Calculated properties

Task: estimate the TASK on r2SCAN geometries result for Br-doped InGaZnO4 (R3m, 2.78% of O sites substituted, 1.4×10²¹ cm⁻³) (crystal with Ga and Zn in separate layers, periodic array of neutral dopants, site beside 1 Ga and 3 Zn, at the undoped r2SCAN lattice, site symmetry m, no spin-orbit coupling) (remark: not checked against measurements).
Answer: valence-band shift ΔE_v relative to the undoped crystal, aligned at the host cores -0.181 eV, unfolded weight at the valence band edge E_v 83 %, Br contribution to the valence band maximum 2.6 %, CBM shift upon doping, with host-core alignment -0.076 eV, retained spectral weight at the conduction band minimum (CBM) 97 % and Br contribution to the conduction band minimum 0.8 %

Q: What does r²SCAN give for InGaZnO4 (R3m) with Br on 6.25% of the O sites (3.1×10²¹ cm⁻³) (crystal with Ga and Zn in separate layers, periodic array of neutral dopants, site beside 1 Ga and 3 Zn, at the undoped r2SCAN lattice, site symmetry 3m, no spin-orbit coupling) (remark: not checked against measurements; the structure may be peculiar to so small a cell)?
A: The valence-band shift ΔE_v relative to the undoped crystal, aligned at the host cores is -0.381 eV, the unfolded weight at the valence band edge E_v is 68 %, the Br contribution to the valence band maximum is 11 %, the CBM shift upon doping, with host-core alignment is -0.139 eV, the retained spectral weight at the conduction band minimum (CBM) is 90 % and the Br contribution to the conduction band minimum is 1.6 %.

Task: estimate the TASK on r2SCAN geometries result for Si-doped AlAs (F-43m, 6.8×10²⁰ cm⁻³, 3.12% of Al sites substituted) (periodic array of neutral dopants, at the undoped r2SCAN lattice, no spin-orbit coupling) (remark: not checked against measurements).
Answer: valence-band shift ΔE_v relative to the undoped crystal, aligned at the host cores -0.030 eV, unfolded weight at the valence band edge E_v 99 %, Si contribution to the valence band maximum 0.3 %, CBM shift upon doping, with host-core alignment -0.096 eV, retained spectral weight at the conduction band minimum (CBM) 98 % and Si contribution to the conduction band minimum 5.3 %

Task: estimate the LAK on r2SCAN geometries result for molybdenum-doped cubic SrTiO3 (space group Pm-3m), 6.25% Ti-site substitution, 1.0×10²¹ cm⁻³ (periodic array of neutral dopants, at the undoped r2SCAN lattice, site symmetry m-3m, no spin-orbit coupling) (remark: not checked against measurements; another form is close in energy, and other methods may prefer it; its carriers are neither clearly free nor bound).
Answer: valence-band shift ΔE_v relative to the undoped crystal, aligned at the host cores -0.050 eV, unfolded weight at the valence band edge E_v 99 %, Mo contribution to the valence band maximum 0.0 % and spin splitting at the top of the valence band (E_minority − E_majority) -0.002 eV